Calculated properties

transition-state theory with Eckart tunneling on PBE0-D3(BJ)//ωB97X-D3(BJ) predicts that the gas-phase protolysis Pt(MeCp)(CH3)2(OH) + H2O → Pt(MeCp)(CH3)(OH)2 + CH4 (remark: the same calculation in ωB97M-V missed its lab check on rates) has a decadic logarithm of the reaction rate constant in cm³ per molecule per second at 100 °C in the high-pressure limit of -35.8, a decadic logarithm of the reaction rate constant in cm³ per molecule per second at 200 °C in the high-pressure limit of -31.3, a decadic logarithm of the reaction rate constant in cm³ per molecule per second at 300 °C in the high-pressure limit of -28.3 and a decadic logarithm of the reaction rate constant in cm³ per molecule per second at 400 °C in the high-pressure limit of -26.1.

B3LYP-D4/C-PCM with 12 explicit outer waters predicts that [As(C2O4)2(OH)2]⁻ in aqueous solution (octahedral, singlet, ligand bound by 4 carboxyl O; ligand, in any protonation state: oxalate) has a mean coordination bond length ⟨As–O(carboxyl)⟩ of 1.907 Å, a mean bond length ⟨As–OH⟩ of 1.766 Å, a number of H-bonds donated by the solute to the outer waters of 2 and a number of hydrogen bonds accepted from outer-sphere water molecules of 7.

TASK on r²SCAN geometries gives InGaZnO4 in the R3m structure with 11.1% B occupancy of the Zn positions (dopant density 1.4×10²¹ cm⁻³) (crystal with separate Ga and Zn layers, neutral dopants in a periodic supercell, undoped r2SCAN lattice parameters, Cs site symmetry, without SOC) (remark: not checked against measurements; another form is close in energy, and other methods may prefer it) a Fermi energy referenced to the CBM (RBA, dopant-free host, same electron density) of 1.249 eV and a D(EF) for rigid bands of the pure host at matched electron density of 2.1e+21 per eV per cm³.

B3LYP-D4/C-PCM predicts that the second intermediate in the aqueous cleavage of the B-O bond of B(OH)2-OSi(OH)3 (a cluster model of borosilicate glass) by H3PO4 (4 further explicit waters, etchant at 1 mol/L, associative path; at this point: adduct) has a B–O(leaving group) distance of 1.606 Å.

HISS + one-dimensional multiphonon theory with HSE06 coupling gives Bi incorporated on the La sublattice in hexagonal La2O3 in P-3m1 (spin magnetic moments of 0 and 1 μB in charge states +2 and +1, respectively) (remark: one charge is never the lowest (negative U); one vibration describes it poorly; the host also self-traps holes; such values missed their lab check badly, and real capture can be far faster) a hole capture cross section by direct multiphonon emission at 300 K for the defect in charge state +1 of 8e-17 cm².

r²SCAN gives an H atom (neighbours In at 1.87 Å (which has 4 O), In at 1.90 Å (5 O); nearest O at 2.32 and 2.37 Å) at an O vacancy with one H 3.6 Å away (charge -1; as H on metal; the missing O was bonded to 3 In and 1 Ga; the metals nearest to the vacant site are Zn at 1.5 Å, Ga at 1.6 Å, In at 2.5 Å, Zn at 2.8 Å and Zn at 3.5 Å) in amorphous mixed oxide of indium, gallium and zinc in the atomic proportions 3:1:2 (remark: such values missed their lab check, which had only other elements; a learned potential made the glass; it may ionize in a larger cell; metals trap two of the electrons, and in HSE06 such forms are almost never as stable as charge +1) a ²H QCC (C_Q) of 0.050 MHz and an asymmetry parameter η of the electric field gradient tensor of 0.45.

PBE0-D3(BJ)/SMD//B3LYP-D4 gives H3O⁺-assisted Si–O bond scission by HF in the hafnium silicate cluster SiF3-OHf(OH)3 in water (1 M pre-complexed etchant, +3 explicit H2O, associative route) (remark: this method missed its lab check; includes the metal's uptake of water; the metal may hold too few waters; forms with a further bridge, which can be much lower, were left out) a G(INT3, adduct) − G(separated reactants) at 25 °C of -53.9 kJ mol⁻¹, a ΔG‡ of TS4 measured from the separated reactants at 25 °C (Si–O scission and H transfer) of -25.7 kJ mol⁻¹ and a free energy of the product complex with respect to the isolated reactants at 25 °C of -50.1 kJ mol⁻¹.

r²SCAN predicts that an O atom (bonded to 1 In, 1 Ga and 2 Zn; 2.65 Å from the defect) at an O vacancy with one H 3.1 Å away (charge -1; as H on metal; the missing O was bonded to 1 In, 1 Ga and 2 Zn; the metals nearest to the vacant site are In at 1.7 Å, In at 2.1 Å, Zn at 2.2 Å, Ga at 2.7 Å and Zn at 3.2 Å) in amorphous mixed oxide of indium, gallium and zinc in the atomic proportions 1:1:2 (remark: not checked against measurements; a learned potential made the glass; metals trap two of the electrons, and in HSE06 such forms are almost never as stable as charge +1; includes a lasting rearrangement of the glass; without the cell's charged background, about 0.2 eV higher per unit of positive charge; with the core hole its sign may differ) has an initial-state O 1s core-level shift (CLS) from the mean O binding energy in the defect-free film of -0.94 eV and an O 1s binding energy shift in the initial-state approximation, relative to the same atom without the defect of -0.55 eV.

r²SCAN predicts that an O atom (neighbours Zn at 1.91 Å (which has 3 O), Zn at 1.97 Å (4 O), Zn at 2.02 Å (4 O), Zn at 2.03 Å (4 O); 2.91 Å from the defect) at an O vacancy holding one H (charge +1; as H on metal; the missing O was bonded to 1 In and 3 Zn; nearest metals Zn at 1.8 Å, Zn at 2.0 Å, In at 2.4 Å, Zn at 2.5 Å and Zn at 3.0 Å) in amorphous indium-zinc oxide (1:3 In:Zn) (remark: such values missed their lab check; a learned potential made the glass) has a ¹⁷O quadrupolar coupling constant C_Q of -1.88 MHz and an asymmetry parameter η of the electric field gradient tensor of 0.87.

HSE06-D3(BJ)//r²SCAN+rVV10 predicts that the reaction O-Sn(iPr)(NMe2)2* + H2O → O-Sn(iPr)(NMe2)(OH)* + HNMe2 (co-reactant's ligand exchange; following O-H* + Sn(iPr)(NMe2)3 → O-Sn(iPr)(NMe2)2* + HNMe2; the grafted Sn is bonded to one O of the surface) on low-cristobalite SiO2(101) carrying 4.9 single (Q³) SiOH groups per 100 Å² (simulation box cross-sectional area: 1.63 nm2) (remark: not checked against measurements) has a reactant Ead (negative for exothermic adsorption) of -0.68 eV, a ΔE from infinitely separated reactants to infinitely separated products of -0.09 eV, a final-state energy with the by-product desorbed, referenced to the isolated reactants (best site found) of -0.29 eV, a net energy change for adsorption plus surface reaction, starting from separated reactants and excluding product desorption of -0.66 eV and a ΔE_des (gaseous product) of 0.58 eV.

RPBE//r²SCAN+rVV10 predicts that the ligand transfer F* + SiBr4 → Br* + SiFBr3, which hands Br to a top Hf atom (originally bonded to 6 F) on HfF4 in the amorphous phase (periodic surface cell, 1.39 nm² in area) (remark: r2SCAN+rVV10 missed its lab check on barriers; one site of one small amorphous model) has an Ea from the adsorbed state of 0.50 eV, a transition-state energy relative to the separated reactants of 1.22 eV, an energy barrier of the back reaction from the adsorbed products of 0.54 eV and an overall barrier including desorption (largest rise from any state to a later one) of 1.22 eV.

HSE06 on r²SCAN+rVV10 geometries predicts that layered hexagonal (held flat) AlN with Mg on 12.5% of the cation sites and Hf on 12.5% of the cation sites, with the dopants confined to every second basal plane (stress-free, Al36Mg6Hf6N48 cell) (remark: not checked against measurements) has a relative energy with respect to the wurtzite phase of 136.5 meV per formula unit.

HSE06 on r²SCAN+rVV10 geometries gives polar orthorhombic (Pca21) HfO2 with Y on 6.25% of the cation sites and compensating vacancies on 1.56% of the O sites ((111) film at +2% biaxial strain, one quasi-random Hf30Y2O63 cell, uniform polarization reversal with oxygen crossing the cation planes, through Pbcm) (remark: not checked against measurements) a polarization switching barrier of 202.0 meV per formula unit.

PBEsol ΔSCF on r²SCAN+rVV10 geometries gives an O atom (bonded to H and O; donating an H bond to N) of intact adsorbed H2O2 on clean β-Si3N4(0001) surface (coverage = 0.67/nm2) (remark: not checked against measurements; the surface is metastable, as it has a lower form; at best metastable, as a reacted form is lower; less sure, as electrons probably drifted into a level that the hole pulls down) a shift in oxygen 1s binding energy from that of oxygen bonded to hydrogen and oxygen in H2O2 vapor of -2.94 eV.

LAK on r²SCAN geometries predicts that a Ga atom (neighbours O at 1.82, 1.85, 1.90 and 1.90 Å; nearest metal Ga at 3.11 Å; 2.47 Å from the defect) at interstitial H (charge +1; as a hydroxyl; nearest metals Ga at 2.3 Å, Ga at 2.5 Å, Ga at 2.6 Å, Ga at 3.0 Å and Ga at 3.2 Å) in amorphous In-Ga oxide (In:Ga = 1:5) (remark: such values missed their lab check; a learned potential made the glass) has a gallium-71 quadrupolar coupling C_Q of -15.2 MHz and an asymmetry parameter η of the electric field gradient tensor of 0.84.

r²SCAN+rVV10 gives (0001)-oriented wurtzite-type Al0.75Y0.25N between B-terminated ZrB2(0001) electrodes at zero bias (abrupt-interface single-domain slab with 8 cation planes, minority cations forming ordered zigzag chains, film lattice imposed in plane on AlB2-type ZrB2) (remark: this method missed its lab check; the electrode is strained by up to 5.6%; includes any change in the interface's bonding) a Φn(P away from electrode) − Φn(P toward electrode) of -1.05 eV and an effective screening length λ of -0.038 Å.

LAK on r²SCAN geometries predicts that an O atom (bonded to 2 Ga and 1 Zn; 2.65 Å from the defect) at an O vacancy with one H 3.7 Å away (charge -1; as H on metal; the missing O was bonded to 1 Ga and 3 Zn; the metals nearest to the vacant site are Ga at 1.3 Å, Ga at 1.7 Å, Zn at 2.3 Å, Zn at 3.3 Å and Zn at 3.4 Å) in amorphous mixed oxide of indium, gallium and zinc in the atomic proportions 1:3:6 (remark: such values missed their lab check; a learned potential made the glass; metals trap two of the electrons, and in HSE06 such forms are almost never as stable as charge +1) has a ¹⁷O quadrupolar coupling constant C_Q of 3.90 MHz.

r²SCAN on HSE06 geometries gives the complex formed by Nb incorporated on the Hf sublattice and Sc incorporated on the Hf sublattice in monoclinic HfO2 (charge +1, spin 1/2, about C1 symmetry, nucleus: Hf with 7 O at 2.05 to 2.23 Å, 2.23 Å from the atom with the most spin) (remark: the isotropic part lacks core polarization) an isotropic hyperfine coupling constant of ¹⁷⁷Hf of -15.2 MHz and a dipolar ¹⁷⁷Hf hyperfine coupling constant T (A∥ = a_iso + 2T) of -0.51 MHz.

r²SCAN+rVV10 gives a substrate-free ZrO2 film 8 cation layers thick, cut parallel to the (112) plane of the tetragonal P42/nmc crystal (Miller indices referred to a 3.6 × 3.6 × 5.2 Å cell, clean surface) (remark: not checked against measurements; it may have no barrier to the lower form; only metastable) an avg. bond length of surface O (CN = 2) of 2.04 Å and a Bader partial charge averaged over surface oxygen atoms bridging 2 cations of -1.26 e.

binary-encounter-Bethe (BEB) theory on G0W0 levels//ωB97X-D3(BJ) gives gaseous CoI(CO) (name: carbonyliodocobalt) (remark: not checked against measurements) a maximum total electron-impact ionization cross section of 12.1 Å² and a peak position of the electron-impact ionization cross section of 76 eV.

r²SCAN with half a core hole gives an O atom (neighbours Ga at 1.84 Å (which has 4 O), Ga at 1.89 Å (4 O), Ga at 1.92 Å (4 O)) in low-density amorphous InGaZnO4 (4.75 g/cm³) (defect-free, melt-quenched sample 7, broadened by 1 eV, energy scale aligned to the experimental peak of ZnO) (remark: not checked against measurements; a learned potential made the glass) a height of the only peak in the O K-edge absorption cross-section of 1.46 Mb.

ωB97X-D3(BJ) predicts that gaseous Y(OAc)3 (name: tris(acetato)yttrium) has a zero-point energy of 4.190 eV.

r²SCAN+rVV10 predicts that CH4 on the Co(0001) surface covered by one monolayer of H occupying fcc threefold hollows (non-dissociative adsorption, θ = 1.19 nm⁻²) has a total Bader charge summed over the adsorbate atoms, net of nuclear charge of -0.01 e, a Δφ upon adsorption of -0.04 eV and an absolute value of the Hirshfeld magnetic moment on the adsorbate of 0.00 Bohr magnetons.

r²SCAN gives cleavage fracture on (100) planes in HfSi2 in Cmcm (C49-type, lattice parameters ordered c < a < b) (remark: this method missed its lab check; r2SCAN probably overstates the clean faces' magnetism; leaves out plastic flow and lattice trapping) an ideally brittle (Griffith) mode I toughness, minimised over crack front orientation of 0.97 MPa m^0.5 and a mode I critical stress intensity factor from the Griffith criterion, maximized over crack-front directions of 1.01 MPa m^0.5.

r²SCAN gives a Ga atom (bonded to 4 O; 2.79 Å from the defect) at an O vacancy holding two H (charge 0; as two H on metals; the missing O was bonded to 2 Ga and 1 Zn; nearest metals Ga at 1.8 Å, Zn at 2.0 Å, Ga at 2.8 Å, Zn at 3.2 Å and Zn at 3.3 Å) in amorphous gallium-zinc oxide (1:5 Ga:Zn) (remark: such values missed their lab check; a learned potential made the glass; includes a lasting rearrangement of the glass) a gallium-71 quadrupolar coupling C_Q of 21.6 MHz and an asymmetry parameter η of the electric field gradient tensor of 0.28.

LAK on r²SCAN geometries gives an O atom (bonded to 3 Ga; 3.29 Å from the defect) at interstitial H (charge +1; as a hydroxyl; nearest metals Ga at 2.3 Å, Ga at 2.4 Å, Ga at 2.5 Å, Ga at 2.6 Å and Ga at 3.4 Å) in amorphous Ga-Zn oxide (Ga:Zn = 5:1) (remark: such values missed their lab check; a learned potential made the glass; includes a lasting rearrangement of the glass) a ¹⁷O quadrupolar coupling constant C_Q of 6.27 MHz.

DD-PBE0 on HSE06 geometries predicts that the complex formed by Be incorporated on the Si sublattice and Ga incorporated on the Si sublattice in 4H-SiC (4H polytype, charge 0, spin 1/2, on the hexagonal site of Si and the hexagonal site of Si, about C1 symmetry, nucleus: Si with 4 C at 1.86 to 1.90 Å, 1.86 Å from the atom with the most spin) (remark: not fully relaxed; probably depends on the cell's size; the isotropic part lacks core polarization) has a ²⁹Si a_iso of 10.2 MHz and a ²⁹Si anisotropic hyperfine parameter b (with A∥ = a + 2b) of 0.19 MHz.

r²SCAN gives an O atom (bonded to 2 In and 2 Zn; 3.90 Å from the defect) at interstitial H (charge -1; as a hydroxyl; nearest metals Zn at 2.3 Å, Zn at 2.5 Å, In at 2.6 Å, In at 2.6 Å and In at 2.8 Å) in amorphous indium-zinc oxide (1:2 In:Zn) (remark: not checked against measurements; a learned potential made the glass; it may ionize in a larger cell; metals trap two of the electrons, and in HSE06 such forms are almost never as stable as charge +1; includes a lasting rearrangement of the glass; without the cell's charged background, about 0.2 eV higher per unit of positive charge; with the core hole its sign may differ) an initial-state O 1s core-level shift (CLS) from the mean O binding energy in the defect-free film of -0.21 eV and an O 1s binding energy shift in the initial-state approximation, relative to the same atom without the defect of -0.12 eV.

r²SCAN+rVV10 predicts that the reaction W-O + HBr → W-Br + H-O of one molecule with one W-O bond in glassy WO3 (molecule-free starting geometry, one bond chosen for a low-lying saddle point: length 2.02 Å, target W attached to 5 O, departing O attached to 2 W at 145° relative to the bond) (remark: a learned potential made the glass; its cells are open ones, with large voids) has a net Bader charge of the tungsten atom under attack of 3.00 e and a Bader charge of the leaving oxygen of -1.03 e.

r²SCAN predicts that an O atom (bonded to 2 In and 1 Ga; 2.97 Å from the defect) at an O vacancy (charge 0; the missing O was bonded to 3 In and 1 Zn; nearest metals In at 1.9 Å, In at 2.2 Å, Zn at 2.5 Å, In at 2.6 Å and Ga at 3.2 Å) in amorphous mixed oxide of indium, gallium and zinc in the atomic proportions 4:1:1 (remark: not checked against measurements; a learned potential made the glass; with the core hole its sign may differ) has an initial-state O 1s core-level shift (CLS) from the mean O binding energy in the defect-free film of -0.53 eV and an O 1s binding energy shift in the initial-state approximation, relative to the same atom without the defect of 0.03 eV.

HSE06 ΔSCF gives an O atom (bonded to 1 C at 1.13 Å; bonded to the added C; 2.1 Å into the amorphous SiO2 from the interface) at interstitial C (charge 0; 1.0 Å into the amorphous SiO2 from the interface) in a stack of SiO2 film on (1-100)-oriented 4H-SiC (remark: atoms' shifts narrowly missed their lab check; one small model of the interface; includes a wider rearrangement of the stack; atoms move off their sites) an EB(O 1s, with defect) − EB(O 1s, same atom without defect) of 2.76 eV.

PBEsol ΔSCF on r²SCAN+rVV10 geometries predicts that a surface Ir atom (bonded to 9 Ir, and to W of the adsorbate; 0.3 Å above the adsorbate-free surface's top heavy atom) beside intact adsorbed WCl6 on bare Ir(111) slab (coverage = 0.98/nm2) (remark: its lab check passed, but had no case like this; at best metastable, as a reacted form is lower) has an EB(Ir 4f7/2) (EF = 0, calibrated to one experimental line) of 60.74 eV and an iridium 4f7/2 core-electron binding energy shift (ΔCEBE) from the same level in the substrate of -0.06 eV.